Simulation summary

At the DD-PBE0 level, one added water molecule (whole or as two hydroxyls) in amorphous Ga-Zn oxide (Ga:Zn = 1:2) (at a site beside a void where it rests at charge 0 as two hydroxyls, with O bonded to Ga at 1.86 Å, Ga at 1.88 Å, and O bonded to Zn at 2.01 Å, Zn at 2.06 Å, Zn at 2.07 Å) (remark: a learned potential made the glass; not checked against measurements, and a related check on crystals missed; one site in one model; includes a lasting rearrangement of the glass) shows an energy change on splitting the molecule into two hydroxyl groups of -0.31 eV. According to HSE06 (relaxed in HSE06), one added water molecule (whole or as two hydroxyls) in amorphous InGaZnO4 of low density (5.53 g/cm³) (at a site beside a void where it rests at charge 0 as two hydroxyls, with O bonded to Zn at 1.96 Å, Zn at 2.00 Å, Zn at 2.02 Å, and O bonded to Zn at 2.00 Å, In at 2.11 Å) (remark: a learned potential made the glass; not checked against measurements, and a related check on crystals missed; one site in one model; includes a lasting rearrangement of the glass) has an energy change on splitting the molecule into two hydroxyl groups of -1.18 eV.